Computed values

We ran CCSD(T)//PBE0-D3(BJ) on the gas-phase reaction ZrI2 → ZrI + I (remark: not checked against measurements; a ground state's spin is unsure; spin-orbit coupling is treated only roughly) and found that its bond dissociation enthalpy at 298 K is 388.1 kJ/mol. When the gas-phase reaction Ga(vinyl)3 → Ga(vinyl)2 + vinyl is calculated with CCSD(T)//PBE0-D3(BJ) (remark: not checked against measurements), the bond dissociation enthalpy at 298 K is 362.3 kJ/mol. We ran CCSD(T)//PBE0-D3(BJ) on the gas-phase reaction TiCl3(OSiH3) → TiCl3 + OSiH3 (remark: not checked against measurements) and found that its bond dissociation enthalpy at 298 K is 470.6 kJ/mol. We ran PBE0-D3(BJ) on the gas-phase reaction PdMe2(tmeda) → PdMe(tmeda) + Me (tmeda: tetramethylethylenediamine) (remark: not checked against measurements) and found that its bond dissociation enthalpy at 298 K is 251.0 kJ/mol and its reaction entropy at 298 K and 1 bar is 182 J/(mol K). We ran CCSD(T)//PBE0-D3(BJ) on the gas-phase reaction In(iBu)3 → In(iBu)2 + iBu (remark: not checked against measurements) and found that its bond dissociation enthalpy at 298 K is 254.5 kJ/mol. We ran r2SCAN-D4//PBE0-D3(BJ) on the gas-phase reaction MoCl5(PMe3) → MoCl5 + PMe3 (remark: this method missed its lab check) and found that its bond dissociation enthalpy at 298 K is 133.7 kJ/mol. When the gas-phase reaction Si(NMe2)(OMe)3 → Si(NMe2)(OMe)2 + OMe is calculated with PBE0-D3(BJ) (remark: not checked against measurements), the bond dissociation enthalpy at 298 K is 479.7 kJ/mol and the reaction entropy at 298 K and 1 bar is 180 J/(mol K). We ran ωB97M(2)//PBE0-D3(BJ) on the gas-phase reaction SnMe3(acac) → SnMe2(acac) + Me (acac: acetylacetonato) and found that its bond dissociation enthalpy at 298 K is 285.7 kJ/mol.